Calculated properties

## Al₂Ga₂ScN₅ (space group #160)
DFT-PBEsol results
formation energy: -1.10 eV/atom

## TiTaN (space group #157)
PBEsol+SOC results
remark: doubtful: it includes the strain energy of another functional's geometry
formation energy: -1.28 eV/atom

## AuLa₂Sr (space group #99)
PET-OMat-S (machine-learned potential) results
formation energy: -0.37 eV/atom

## Ti₂Hf₂N₃ (space group #139)
MACE-MPA-0 (machine-learned potential) results
formation energy: -1.62 eV/atom

## KGaGeSe2S2 (space group C2)
DFT-HSE06 results
formation energy: -0.78 eV/atom

## PdScMg₂ (space group #216)
r2SCAN+SOC results
formation energy: -0.41 eV/atom

## TiAg3 (space group P63/mmc)
DFT-HSE06 results
remark: doubtful
formation energy: 0.16 eV/atom

## ScSrSb (space group #129)
DFT-HSE06 results
remark: doubtful: it includes the strain energy of another functional's geometry
formation energy: -0.89 eV/atom

## AuBaSi (space group #194)
DFT-PBEsol results
formation energy: -0.62 eV/atom

## Ti3Cu (space group I4/mmm)
rev-vdW-DF2 results
formation energy: -0.01 eV/atom

## MgAgF4 (space group P21/c)
SevenNet-l3i5 (machine-learned potential) results
formation energy: -2.33 eV/atom

## Cd₄CaSrO₆ (space group #5)
DFT-PBEsol results
formation energy: -1.70 eV/atom